First-principles data

amorphous InGaZnO4 of low density (5.53 g/cm³), O atom (bonded to 2 Ga and 1 Zn at 1.86 to 1.92 Å), defect-free, quenched sample 3 | r²SCAN (remark: such values missed their lab check; a learned potential made the glass) | quadrupole coupling C_Q of ¹⁷O: 4.72 MHz | field-gradient asymmetry η: 0.28